DFT results

Within r²SCAN, an O atom (bonded to 4 In; 2.99 Å from the defect) at interstitial H (charge -1; as a hydroxyl; nearest metals In at 2.4 Å, In at 2.7 Å, In at 2.7 Å, In at 2.8 Å and Zn at 2.8 Å) in amorphous In-Zn oxide (In:Zn = 2:1) (remark: such values missed their lab check; a learned potential made the glass; the structure isn't a minimum in HSE06; it may ionize in a larger cell; metals trap two of the electrons, and in HSE06 such forms are almost never as stable as charge +1) is found to have a nuclear quadrupole coupling constant C_Q of ¹⁷O of -1.00 MHz and a η (EFG) of 0.57.
Within r²SCAN, an O atom (bonded to 2 Ga and 1 Zn; 3.19 Å from the defect) at an O vacancy holding one H (charge +1; as H on metal; the missing O was bonded to 2 Ga and 1 Zn; nearest metals Ga at 1.9 Å, Zn at 2.0 Å, Ga at 2.5 Å, Ga at 2.5 Å and Zn at 3.5 Å) in amorphous gallium zinc oxide with an atomic Ga:Zn ratio of 2:1 (remark: such values missed their lab check; a learned potential made the glass; includes a lasting rearrangement of the glass) is found to have a nuclear quadrupole coupling constant C_Q of ¹⁷O of 4.27 MHz and a η (EFG) of 0.43.
Within LAK on r2SCAN geometries, an O atom (bonded to 3 In and 2 Zn; 3.43 Å from the defect) at interstitial H (charge +1; as a hydroxyl; nearest metals Ga at 2.4 Å, Zn at 2.7 Å, In at 2.7 Å, Ga at 2.8 Å and In at 3.2 Å) in amorphous In-Ga-Zn-O (In:Ga:Zn = 3:2:1) (remark: such values missed their lab check; a learned potential made the glass) is found to have a nuclear quadrupole coupling constant C_Q of ¹⁷O of -2.99 MHz.
An O atom (bonded to 3 In and 1 Ga at 1.86 to 2.39 Å) in amorphous indium gallium oxide with an atomic In:Ga ratio of 1:2 (defect-free, quenched sample 4) was studied in r2SCAN with semicore states (remark: such values missed their lab check; a learned potential made the glass), where its nuclear quadrupole coupling constant C_Q of ¹⁷O equals 2.98 MHz.
An O atom (bonded to 2 In, 1 Ga and 1 Zn; 2.79 Å from the defect) at an O vacancy holding one H (charge -1; as H on metal; the missing O was bonded to 2 In and 1 Ga; nearest metals Zn at 1.6 Å, Ga at 1.7 Å, In at 2.3 Å, In at 2.5 Å and In at 3.7 Å) in amorphous In-Ga-Zn-O (In:Ga:Zn = 1:2:1) was studied in HSE06 on r2SCAN geometries (remark: such values missed their lab check; a learned potential made the glass; metals trap two of the electrons, and in HSE06 such forms are almost never as stable as charge +1), where its nuclear quadrupole coupling constant C_Q of ¹⁷O equals -4.44 MHz.
An O atom (bonded to 2 Ga and 1 Zn; 3.61 Å from the defect) at interstitial H (charge -1; as H on metal; nearest metals Ga at 1.6 Å, Ga at 2.1 Å, In at 3.1 Å, Ga at 3.3 Å and Ga at 3.4 Å) in amorphous In-Ga-Zn-O (In:Ga:Zn = 1:4:1) was studied in LAK on r2SCAN geometries (remark: such values missed their lab check; a learned potential made the glass; usually not the lowest form at this charge; includes a lasting rearrangement of the glass), where its nuclear quadrupole coupling constant C_Q of ¹⁷O equals 5.23 MHz.
Within r2SCAN with semicore states, an O atom (bonded to 2 Ga and 2 Zn at 1.86 to 2.37 Å) in amorphous Ga-Zn oxide (Ga:Zn = 1:2) (defect-free, quenched sample 3) (remark: such values missed their lab check; a learned potential made the glass) is found to have a nuclear quadrupole coupling constant C_Q of ¹⁷O of 3.73 MHz.
An O atom (bonded to 3 In and 1 Ga at 2.06 to 2.26 Å) in amorphous indium gallium oxide with an atomic In:Ga ratio of 2:1 (defect-free, quenched sample 5) was studied in r2SCAN with semicore states (remark: such values missed their lab check; a learned potential made the glass), where its nuclear quadrupole coupling constant C_Q of ¹⁷O equals -1.66 MHz.